Task: estimate the r2SCAN result for Ga2Sn2S5 [Pna21].
Answer: net magnetic moment μ 0.00 Bohr magnetons per atom

Q: What does r²SCAN+U give for a neutral V vacancy in NbV2O6 [P1]?
A: The vacancy-induced Δμ_tot is 1 μB.

Task: estimate the r2SCAN result for the (20-21) D019 WIr3 surface.
Answer: surface energy per unit area 3.19 J m-2

Q: What does rev-vdW-DF2 give for LaGeI [P-3m1, no. 164]?
A: The V/N is 32.3 A^3/atom.